## calcium aluminum titanium oxide (CaAl2TiO6) (#146)
r²SCAN+D3(BJ)-ATM results
mean electronic relative permittivity: 4.055
long-wavelength refractive index (mean over directions): 2.014
birefringence (extraordinary less ordinary index): -0.091

## MgSiPAs (#9)
DFT (r2SCAN) results
mean electronic relative permittivity: 8.220
long-wavelength refractive index (mean over directions): 2.867

## CdZn2Te3 (C2221)
DFT (PBEsol) results
remark: doubtful
mean electronic relative permittivity: 9.100
mean lattice thermal conductivity at 300 K: 6.374 W/(m K)
mean lattice thermal conductivity at 300 K with a single isotope of each element: 6.497 W/(m K)
long-wavelength refractive index (mean over directions): 3.017

## Ba2Ga2Al2Se5S3 (#1)
DFT (r2SCAN) results
mean electronic relative permittivity: 4.775
long-wavelength refractive index (mean over directions): 2.185

## silver mercury gallium sulfide (AgHg2GaS4) (#121)
r²SCAN+D3(BJ) results
remark: doubtful
mean electronic relative permittivity: 7.906
long-wavelength refractive index (mean over directions): 2.812

## aluminum zirconium oxide (Al2ZrO5) (#63)
DFT (r2SCAN) results
mean electronic relative permittivity: 3.441
long-wavelength refractive index (mean over directions): 1.855

## NaAlSTe (#24)
DFT (PBEsol) results
mean electronic relative permittivity: 5.215
long-wavelength refractive index (mean over directions): 2.284

## Cs3Rb2CuSb2 (R-3m)
N12 results
remark: doubtful
mean electronic relative permittivity: 7.640
long-wavelength refractive index (mean over directions): 2.764

## cesium sodium mercury antimonide (Cs2Na2HgSb2) (#166)
BLYP+D3(BJ) results
remark: doubtful
mean electronic relative permittivity: 6.075
long-wavelength refractive index (mean over directions): 2.465

## HfZrSi2O8 (#119)
DFT (PBEsol) results
mean electronic relative permittivity: 4.095
long-wavelength refractive index (mean over directions): 2.024
birefringence (extraordinary less ordinary index): 0.057

## Na6Al2As3P (#8)
DFT (r2SCAN) results
mean electronic relative permittivity: 6.233
long-wavelength refractive index (mean over directions): 2.497

## sodium calcium lead chloride (Na2CaPbCl6) (#146)
DFT (r2SCAN) results
mean electronic relative permittivity: 2.912
long-wavelength refractive index (mean over directions): 1.706
birefringence (extraordinary less ordinary index): -0.006

## LiTaTe2 (P63/mmc)
DFT (PBEsol) results
remark: doubtful
mean electronic relative permittivity: 15.41
long-wavelength refractive index (mean over directions): 3.926

## diindium pentatelluride (#87), biaxially strained by -1.5% in the (001) plane
DFT (PBEsol) results
remark: doubtful
mean electronic relative permittivity: 17.51
long-wavelength refractive index (mean over directions): 4.185

## CsVOBrCl3 (#1), biaxially strained by +2% in the (100) plane
DFT (r2SCAN) results
remark: doubtful
mean electronic relative permittivity: 3.192
long-wavelength refractive index (mean over directions): 1.787

## silver actinium scandium selenide (Ag2AcScSe4) (#10)
EV93 results
mean electronic relative permittivity: 8.771
long-wavelength refractive index (mean over directions): 2.962

## Rh2O3(II)-type indium oxide, ε_[010] = +1.5%, uniaxial
DFT (PBEsol) results
remark: doubtful
mean electronic relative permittivity: 5.487
long-wavelength refractive index (mean over directions): 2.342
experimental value: unstrained In2O3 (Ia-3): electronic permittivity 3.95, refractive index 1.95 (at 1250 nm)

## SrLi2GeS2Se2 (#5), biaxially strained by +2% in the (001) plane, cell otherwise fixed
r²SCAN+D3(BJ) results
mean electronic relative permittivity: 4.812
long-wavelength refractive index (mean over directions): 2.194

## cesium sodium aluminum fluoride (Cs2NaAlF6) (#225)
DFT (PBEsol) results
mean electronic relative permittivity: 2.329
long-wavelength refractive index (mean over directions): 1.526
birefringence (extraordinary less ordinary index): 0.000

## sodium lithium zinc sulfide (NaLiZnS2) (#156)
DFT (PBEsol) results
mean electronic relative permittivity: 4.854
long-wavelength refractive index (mean over directions): 2.203

## potassium aluminate (#194)
AK13 results
mean electronic relative permittivity: 2.889
long-wavelength refractive index (mean over directions): 1.700
birefringence (extraordinary less ordinary index): 0.021
experimental value: KAlO2 (cubic, Fd-3m): refractive index 1.603 (single crystal, at 589 nm)

## ordered Na0.25Li0.75Cl (#44)
DFT (PBEsol) results
mean electronic relative permittivity: 2.519
long-wavelength refractive index (mean over directions): 1.587

## strontium lead sulfide (Sr3PbS4) (#47)
GAM results
mean electronic relative permittivity: 5.537
long-wavelength refractive index (mean over directions): 2.353

## Li4AuI2Cl (#10)
DFT (PBEsol) results
mean electronic relative permittivity: 5.463
long-wavelength refractive index (mean over directions): 2.337

## ScCuS2 (R-3m)
r²SCAN+D3(BJ) results
mean electronic relative permittivity: 6.644
long-wavelength refractive index (mean over directions): 2.578
birefringence (extraordinary less ordinary index): 0.139

## Ag2GaBSeS3 (#1)
DFT (PBEsol) results
mean electronic relative permittivity: 8.345
long-wavelength refractive index (mean over directions): 2.889

## SrLuAuSTe2 (#63)
DFT (r2SCAN) results
remark: doubtful
mean electronic relative permittivity: 8.422
long-wavelength refractive index (mean over directions): 2.902

## BiTeF (#186)
DFT (LDA) results
mean electronic relative permittivity: 9.468
long-wavelength refractive index (mean over directions): 3.077

## cadmium mercury zinc sulfide (Cd2HgZn3S6) (#156), biaxially strained by -2% in the (10-10) plane
DFT (r2SCAN) results
remark: doubtful
mean electronic relative permittivity: 5.932
long-wavelength refractive index (mean over directions): 2.436

## cesium hydrosulfide (#11)
DFT (r2SCAN) results
mean electronic relative permittivity: 2.689
long-wavelength refractive index (mean over directions): 1.640

## Na2PbCdCl6 (R3)
DFT (r2SCAN) results
mean electronic relative permittivity: 3.203
long-wavelength refractive index (mean over directions): 1.790
birefringence (extraordinary less ordinary index): 0.003

## Tl2GeCl5Br (#107)
DFT (PBEsol) results
mean electronic relative permittivity: 4.478
long-wavelength refractive index (mean over directions): 2.116